Calculated properties

compound; symmetry; system; theory; remark; result
Fe₃Pt₄PdNi₄; Pm; neutral Pt antisite on the Ni site (next to 4 Fe, 2 Ni, 2 Pd and 4 Pt), 24-atom supercell; DFT (r2SCAN); -; "electronic density of states near the Fermi level (within about 0.4 eV) 0.647 states/eV per atom; spin polarization near the Fermi level -53.60 %; net μ_spin per cell 30.52 μB; largest single-site spin moment (m_max) 3.461 μB"
La₄Ga₃Sn; Pmm2; neutral La monovacancy (next to 5 Ga and 2 Sn), 32-atom supercell; HSE12s; -; electronic density of states near the Fermi level (within about 0.4 eV) 0.746 states/eV per atom
WGeSi; I4mm; neutral W monovacancy (next to 5 Ge and 5 Si), 36-atom supercell; DFT-PBEsol; doubtful: it relaxed to a cell whose proportions differ from the given one's by over 8%; electronic density of states near the Fermi level (within about 0.4 eV) 0.234 states/eV per atom
ZrS; P4/nmm; Zr-site Ir, substitution level 1/16; HSE03; doubtful: the cells may differ in a second way, such as a distortion that only some of them made, so their differences needn't come from the stated change; electronic density of states near the Fermi level (within about 0.4 eV) 0.434 states/eV per atom
Ag₄Al₃; R3; neutral Ag monovacancy (site 2 of 2), 28-atom supercell; vdW-DF2; -; electronic density of states near the Fermi level (within about 0.4 eV) 0.323 states/eV per atom
Ba₄SrInGa₅; P6̄m2; Ga-site Al (3-fold site), substitution level 1/20; DFT (r2SCAN); -; electronic density of states near the Fermi level (within about 0.4 eV) 0.557 states/eV per atom
ZrTa₃W₈; P3m1; -; DFT (r2SCAN); -; "electronic density of states near the Fermi level (within about 0.4 eV) 0.639 states/eV per atom; mixing energy relative to TaW₂ and ZrW₂ in the P63/mmc structure -2.325 meV/atom"
Ru₂B₃; P6₃/mmc; -; DFT (LDA); -; electronic density of states near the Fermi level (within about 0.4 eV) 0.214 states/eV per atom
MgSc₂Sn; P4/mmm; -; vdW-DF-C09; -; electronic density of states near the Fermi level (within about 0.4 eV) 0.965 states/eV per atom
BaIrZnIn; R3m; -; r2SCAN+rVV10; -; electronic density of states near the Fermi level (within about 0.4 eV) 0.556 states/eV per atom
TiHf₈; P6/mmm; -; DFT-PBEsol; -; electronic density of states near the Fermi level (within about 0.4 eV) 1.001 states/eV per atom
YPd₆Cu₆; C2/m; neutral B interstitial, 26-atom supercell; DFT (r2SCAN); -; electronic density of states near the Fermi level (within about 0.4 eV) 0.327 states/eV per atom
Cr3Ir; Pm-3n; Mo substituting for Ir, 1 in 8; DFT (r2SCAN); -; electronic density of states near the Fermi level (within about 0.4 eV) 1.239 states/eV per atom
AgCuSnTe₃; P2₁/m; neutral Cu antisite on the Te site (next to 3 Ag, 2 Sn and 1 Te), 24-atom supercell; DFT (LDA); doubtful: the cells may differ in a second way, such as a distortion that only some of them made, so their differences needn't come from the stated change; electronic density of states near the Fermi level (within about 0.4 eV) 0.445 states/eV per atom
tetragonal Pt₂Si; -; Pt-site Rh, substitution level 1/16; r2SCAN+SOC; doubtful: the cell's symmetry or starting geometry may have kept it from a lower structure; electronic density of states near the Fermi level (within about 0.4 eV) 0.379 states/eV per atom
Sr₄Zn; Pm3̄m; neutral Sr monovacancy (12-fold site), 35-atom supercell; DFT-PBEsol; -; electronic density of states near the Fermi level (within about 0.4 eV) 1.352 states/eV per atom
ZrTi₃C₂S₂; P3m1; neutral Zr monovacancy, 32-atom supercell; DFT-PBEsol; -; electronic density of states near the Fermi level (within about 0.4 eV) 0.319 states/eV per atom
Mg2AlNb6C3; Cm; -; hybrid DFT (HSE06); -; "electronic density of states near the Fermi level (within about 0.4 eV) 0.337 states/eV per atom; GH 95.91 GPa; Young's modulus (Voigt–Reuss–Hill average) 238.4 GPa; maximum zone-centre vibrational frequency of the computational cell 669.5 cm⁻¹; Voigt-Reuss-Hill Poisson ratio ν_VRH 0.243; isotropic aggregate VP 6.817 km s⁻¹"
Hf₃Ag; Pm3̄n; -; BEEF-vdW; -; electronic density of states near the Fermi level (within about 0.4 eV) 1.122 states/eV per atom
MAX-phase Ti₂GaN; -; Ti-site Ta, substitution level 1/16; DFT (r2SCAN); -; electronic density of states near the Fermi level (within about 0.4 eV) 0.410 states/eV per atom
NbTi₂Si₂C₅; P3m1; Si-site Ga (site 1 of 2), substitution level 1/8; DFT-PBEsol; -; electronic density of states near the Fermi level (within about 0.4 eV) 0.281 states/eV per atom
Ta₂W₂Ru; I4/mmm; -; DFT (r2SCAN); -; electronic density of states near the Fermi level (within about 0.4 eV) 0.672 states/eV per atom
Co6BGe2; P-62m; -; DFT-PBEsol; -; "electronic density of states near the Fermi level (within about 0.4 eV) 1.153 states/eV per atom; spin polarization near the Fermi level -49.71 %; largest single-site spin moment (m_max) 1.016 μB"
Ta2TiPt2Se10; Cm; -; DFT (LDA); -; electronic density of states near the Fermi level (within about 0.4 eV) 0.367 states/eV per atom
ZrZnInAl; Pmmm; In-site Pb, substitution level 1/8; WC; -; electronic density of states near the Fermi level (within about 0.4 eV) 0.294 states/eV per atom
Sc₃GaN; Pm3̄m; -; HISS; -; electronic density of states near the Fermi level (within about 0.4 eV) 0.370 states/eV per atom
TaIr; Pmma; (001) facet, film thickness 4.8 Å; HSE12s; -; electronic density of states near the Fermi level (within about 0.4 eV) 0.569 states/eV per atom
ZrSnS3Se; P1; -; rev-vdW-DF2; -; electronic density of states near the Fermi level (within about 0.4 eV) 0.192 states/eV per atom
YCo2Si2; I4/mmm; Fe substituting for Co, 25% Fe; HISS; -; electronic density of states near the Fermi level (within about 0.4 eV) 0.232 states/eV per atom
Heusler NbCo₂Al; Fm3̄m; Co-site Bi, substitution level 1/16; DFT-PBEsol; -; "electronic density of states near the Fermi level (within about 0.4 eV) 0.700 states/eV per atom; spin polarization near the Fermi level -18.06 %; net μ_spin per cell 13.3 μB; largest single-site spin moment (m_max) 0.970 μB"
hcp Cu; -; substitutional In dopant, doped at 1 in 36, biaxially strained by +1.5% in the (0001) plane; DFT-PBEsol; doubtful; electronic density of states near the Fermi level (within about 0.4 eV) 0.336 states/eV per atom
Ag₂CuSnS₄; I4̄; -; r2SCAN+D3(BJ)-ATM; -; electronic density of states near the Fermi level (within about 0.4 eV) 0.560 states/eV per atom